First-principles data

According to r2SCAN, Er<sub>3</sub>Al<sub>2</sub> (#136) has a heat of formation of -0.39 eV atom⁻¹.

At the r2SCAN level, Mo<sub>4</sub>InGaC<sub>2</sub> (#187) shows a V/N of 13.9 Å³/atom.

At the HSE06 level, C5H10N2O5 (C2/c) shows a theoretical bandgap of 6.57 eV.

At the r2SCAN level, Ag<sub>6</sub>GeO<sub>4</sub>(SeO<sub>4</sub>) (#141) shows a number of 4p electrons per selenium atom in filled states of 1.4, a centroid of the occupied Se 4p PDOS (E<sub>F</sub> = 0) of -7.33 eV, a number of 2p electrons per oxygen atom in filled states of 5.0 and a centroid of the occupied O 2p PDOS (E<sub>F</sub> = 0) of -4.20 eV.

At the r2SCAN level, Sc<sub>4</sub>Ni<sub>2</sub>Sn<sub>5</sub> (#10) shows an unscreened free-electron (Drude) plasma energy of 4.12 eV, a minimum Drude plasma frequency over polarization directions of 3.32 eV, a lowest plasmon energy of 14.55 eV, a quasi-static Q<sub>LSPR</sub> (−ε<sub>1</sub>/ε<sub>2</sub>) at 633 nm of 0.19, an α<sub>s</sub> (opaque sample) of 38 % and a light transmittance τ<sub>v</sub> of a 10 nm layer of 21 %.

At the r2SCAN level, CuInZrSe<sub>3</sub> (#11) shows a m<sub>e</sub>* of 0.70 m₀.

According to r2SCAN+rVV10 shifted to the HSE06 gap, Ba<sub>5</sub>Sb<sub>3</sub>O (#140) has an ordinary refractive index at 589 nm of 3.75 and a c-axis refractive index at 589 nm of 3.56.

At the r2SCAN shifted to the HSE06 gap level, CaSnO<sub>3</sub> (#140) shows a direct absorption onset at α = 1 μm⁻¹ of 4.30 eV, a theoretical onset–gap separation (E<sub>onset</sub> − E<sub>gap</sub>) of 0.24 eV, a direct absorption onset at α = 10 μm⁻¹ of 5.13 eV, an α at 589 nm (direct transitions only) of 0.00 per μm and an ideal solar cell efficiency for a 0.5 μm thick absorber with direct absorption only of 0.0 %.

At the r2SCAN+rVV10 level, Sr2ZnSnSe5 (Cmc21) shows an EFG V<sub>zz</sub> (Zn) of 6.68 ×10²¹ V/m², a Zn-site field-gradient asymmetry parameter of 0.51, a modulus of the zinc nuclear quadrupole coupling e²Qq/h of 19.7 MHz, a highest NQR transition frequency for Zn of 5.65 MHz, an EFG V<sub>zz</sub> (Sn) of -6.72 ×10²¹ V/m² and a Sn-site field-gradient asymmetry parameter of 0.27.

At the r2SCAN level, Ti<sub>5</sub>Ta<sub>2</sub>Nb<sub>2</sub> (#2) shows an average QTAIM charge of Ti of 0.60 e, an average QTAIM charge of Ta of -0.88 e and an average QTAIM charge of Nb of -0.63 e.

According to r2SCAN, ScZr<sub>3</sub>Ni<sub>2</sub> (#26) has an average volume of scandium atoms by Bader partitioning of 12.5 Å3, an average volume of zirconium atoms by Bader partitioning of 18.7 Å3 and an average volume of nickel atoms by Bader partitioning of 23.1 Å3.

At the r2SCAN level, Ba2MgC6O6N6 (R-3) shows a C15 of 1.8 GPa.